orthorhombic ZnAu<sub>2</sub>Mg<sub>3</sub> (Cmmm, No. 65), (010) surface by r2SCAN meta-GGA -> work function Φ 3.9 eV